compound, symmetry, theory, result
Ba2Mg2Sb2O, "P63/mmc, No. 194", r2SCAN+rVV10 shifted to the HSE06 gap, refractive index at long wavelengths 2.77; electronic permittivity 7.68; refractive index at 589 nm 3.42; birefringence at long wavelengths 0.320; birefringence at 589 nm 0.673; onset of direct absorption at 1 per μm 2.17 eV
Ca2AsP, P-6m2, r2SCAN+rVV10, electron mass (in the ab plane) 1.7 m_e; electron mass (along c) 0.074 m_e
HoRuSi, "Pnma, No. 62", r2SCAN, volume 18 Å³ per atom
La2IrAgGa, "P21/m, No. 11", r2SCAN, reflectance (450 nm) 46 %; reflectance (550 nm) 53 %; reflectance (633 nm) 53 %; reflectance (650 nm) 54 %
HgSe, "P63/m, No. 176", r2SCAN+rVV10, states at the Fermi level per eV per atom of its element (Hg 5d) 0.002; states at the Fermi level per eV per atom of its element (Se 4p) 0.013
AmCl4, "P-1, No. 2", r2SCAN+rVV10, "sizes of spin moments (with spin-orbit coupling, Am) 5.56 μB; net spin moment (with spin-orbit coupling) 5.84 μB per formula unit"
NiCu2Al6, Immm, r2SCAN, resistivity times mean free path along worst axis 9.71 ×10⁻¹⁶ Ω m²
Ta3W, P4/mmm, r2SCAN, "electrons per atom (filled shells, Ta 5d) 4.0; band centre from the Fermi level (filled shells, Ta 5d) -1.88 eV; electrons per atom (filled shells, W 5d) 5.0; band centre from the Fermi level (filled shells, W 5d) -1.95 eV"